Calculated properties

According to HSE06 hybrid DFT, monoclinic BiTa₃O₉ (bismuth tantalum oxide) (P2₁/m) has a net magnetic moment μ of 0.0 μB/atom.

At the r2SCAN+rVV10 level, trigonal HfNbSe₄ (hafnium niobium selenide) (P3m1) (remark: the magnetic order is undecided) shows a max. atomic moment of 0.60 μ_B, a magnetization of 0.07 T, an absolute spin polarisation at the Fermi level of 66 % and an energy of the lowest non-ferromagnetic order relative to the ferromagnetic state of 0.0 meV per magnetic atom.

At the r2SCAN+U level, trigonal NiRe₂O₈ (nickel rhenium oxide) (P-3m1) shows a density ρ of 5.29 g/cm³.

According to r2SCAN meta-GGA, orthorhombic Sc₂NiPt₂Si₂ (scandium nickel platinum silicide) (Pbam) has an incompressibility of 173 GPa.